Br1 Cl2 Ge1 I1 In2 (I4mm) was studied in r²SCAN+rVV10, where its NN Ge–Cl separation equals 2.57 angstrom, its NN Ge–Br separation equals 2.77 angstrom, its NN Ge–I separation equals 3.02 angstrom, its NN In–Br separation equals 3.09 angstrom and its NN In–Cl separation equals 3.31 angstrom.

Within r²SCAN+U, Rb2NiRh3F12 (rubidium nickel rhodium fluoride) (R-3m) is found to have a volume per atom of 15.6 Å³/atom.

Within DFT (r2SCAN), intermetallic ScPt2 (C2/m) is found to have an electron occupation of the 3d subshell per scandium atom of 1.8, an occupied Sc 3d band centre relative to EF of -3.13 eV, an electron occupation of the 5d subshell per platinum atom of 9.0 and an occupied Pt 5d band centre relative to EF of -3.47 eV.

KTl3V2Cl9 (potassium thallium vanadium chloride) (C2/m) was studied in r²SCAN+U+rVV10, where its NN V–Cl separation equals 2.34 angstrom, its NN K–Cl separation equals 2.97 angstrom and its NN Tl–Cl separation equals 3.28 angstrom.

LaYC (lanthanum yttrium carbide) (C2/m) was studied in r²SCAN+rVV10, where its mean Bader charge on lanthanum atoms equals 1.08 e, its mean Bader charge on yttrium atoms equals 1.17 e and its mean Bader charge on carbon atoms equals -2.21 e.

Ba3 Cl2 Er2 O5 (I4/mmm) was studied in DFT (r2SCAN), where its electric field gradient Vzz at Cl equals 1.20 ×10²¹ V/m², its EFG asymmetry parameter η at the Cl site equals 0.00, its Cl NQCC (absolute value) equals 2.37 MHz and its max. NQR freq. (Cl) equals 1.18 MHz.

Ag2ZnBr4 (silver zinc bromide) (I-42m) was studied in r²SCAN+rVV10 shifted to the HSE06 gap, where its static index of refraction (electronic only) equals 1.92, its optical dielectric constant equals 3.70, its index of refraction n for 589 nm light equals 1.98, its birefringence Δn at long wavelengths equals 0.015, its optical anisotropy Δn (589 nm) equals 0.016 and its Abbe number Vd equals 22.

Ba2AlZrS5 (barium aluminum zirconium sulfide) (Cmc21) was studied in r²SCAN+rVV10, where its electron occupation of the 5p subshell per barium atom equals 6.0, its occupied Ba 5p band centre relative to EF equals -14.23 eV, its electron occupation of the 3p subshell per aluminum atom equals 1.7, its electron occupation of the 4d subshell per zirconium atom equals 2.8, its electron occupation of the 3p subshell per sulfur atom equals 5.0 and its occupied S 3p band centre relative to EF equals -4.49 eV.

Within DFT (r2SCAN), Ca1 La1 Mg1 Nb1 O6 (Cm) is found to have a valence-band hole effective mass at an angle of 13° to the reciprocal axis a* of 5.1 m0 and an effective hole mass at right angles to that direction of 2.8 m0.

Ti4ZnGaN2 (titanium zinc gallium nitride) (P-6m2) was studied in DFT (r2SCAN), where its CIE 1976 lightness equals 77, its colour parameter a* equals -3, its color parameter b* equals 0.00 and its CIELAB chroma equals 3.

Mg2RhTe (Cmcm) was studied in DFT (r2SCAN), where its electron occupation of the 4d subshell per rhodium atom equals 8.8, its occupied Rh 4d band centre relative to EF equals -2.65 eV, its electron occupation of the 5s subshell per tellurium atom equals 1.8, its occupied Te 5s band centre relative to EF equals -12.68 eV, its electron occupation of the 5p subshell per tellurium atom equals 4.9 and its occupied Te 5p band centre relative to EF equals -4.37 eV.

Nb2P (niobium phosphide) (Pmma) was studied in DFT (r2SCAN), where its mean Bader charge on niobium atoms equals 0.80 e and its mean Bader charge on phosphorus atoms equals -1.60 e.

Within DFT (r2SCAN), Li3Ba2NbN4 (C2/c) is found to have a mean Bader charge on lithium atoms of 0.87 e, a mean Bader charge on barium atoms of 1.34 e, a mean Bader charge on niobium atoms of 2.16 e and a mean Bader charge on nitrogen atoms of -1.86 e.

Al1 B1 Mg2 O5 (Pbam) was studied in DFT (r2SCAN), where its electric field gradient Vzz at Al equals 2.37 ×10²¹ V/m², its EFG asymmetry parameter η at the Al site equals 0.68, its Al NQCC (absolute value) equals 8.40 MHz, its max. NQR freq. (Al) equals 2.34 MHz, its electric field gradient Vzz at B equals 2.73 ×10²¹ V/m² and its EFG asymmetry parameter η at the B site equals 0.10.

CePu4O10 (cerium plutonium oxide) (I4/mmm) was studied in hybrid DFT (HSE06), where its theoretical energy band gap equals 2.62 eV.

GdV(PO4)2 (C2) was studied in hybrid DFT (HSE06), where its largest unsigned sphere-projected magnetic moment among gadolinium sites equals 6.89 Bohr magnetons and its largest unsigned sphere-projected magnetic moment among vanadium sites equals 1.51 Bohr magnetons.